Compound & System & Method & Remark & Magnetic moment within the departing fragment's atomic spheres (at 221.8 fs) [μB] & Magnetic moment within the departing fragment's atomic spheres (at 283.3 fs) [μB] & Magnetic moment within the departing fragment's atomic spheres (at 355.3 fs) [μB] \\
\hline
rearranged form of amorphous HfO2 with F, then modified (added HF: 1.7 per nm²) & recoil ejection of HfF5 from the surface, single trajectory, E_recoil = 10.25 eV, HfF₅ with its bridging ligands kicked collectively along the outward normal, 1 Hf–O + 4 F–Hf bonds to the surface, Hf depth 1.84 Å below the top atom, cell area 1.19 nm², 0 K, leaving fragment = kicked atoms + ligands still attached − any lost & r²SCAN molecular dynamics & may be off, as the trajectory didn't conserve energy well; a learned potential made the glass & 0.00 & 0.00 & 0.00 \\